We ran r2SCAN on titanium molybdenum boride (Ti2MoB6) (space group P6/mmm, no. 191) and found that its density ρ is 5.53 g cm⁻³, its decomposition energy (negative if stable) is 44 meV atom⁻¹, its E_coh is 6.62 eV/atom and its density of states at the Fermi level is 0.23 per eV per atom.
When Sc3CoSi2 (space group Pnma) is calculated with r2SCAN, for the best-conducting or the mean polarisation (remark: above a zero of ε1 at 0.27 eV that is too damped to count), the E_pl of the lowest plasmon mode (best-conducting or average polarization) is 15.78 eV.
When Nb3SiC (space group Cmcm, no. 63) is calculated with phonons alone in r2SCAN, at 300 K, the electronic mean free path ℓ at T = 300 K from r²SCAN, with any spin–orbit coupling correction included is 4.6 nm and the resistivity due to phonon scattering at 300 K, calculated with the r2SCAN functional and any correction for spin-orbit interaction is 39.54 micro-ohm cm.
We ran r2SCAN on CrBO3 (space group R-3c) and found that its magnetic moment is 0.00 μB/atom.
When a (10-1) slab of manganese palladium antimonide (MnPdSb6) (space group C2/m, no. 12) is calculated with r2SCAN, the surface formation energy is 0.55 J/m^2.
We ran r2SCAN+U on FeTe6O13 (space group R-3) and found that its largest atomic magnetic moment is 3.48 Bohr magnetons, its magnetic polarization J is 0.00 T and its energy gain of the FM state over the most stable alternative spin configuration is -4 meV per magnetic atom.
We ran r2SCAN on orthorhombic MgSiN2 (space group Pna21) and found that its theoretical VBM–CBM gap is 4.80 eV. Experimentally, MgSiN2 (Pna21) has a band gap of 5.6 eV (X-ray emission and absorption).
When vanadium oxide (V8O) (space group P42/mnm, no. 136) is calculated with r2SCAN+rVV10, the modulus of elasticity in shear is 73 GPa and the Young modulus is 196 GPa.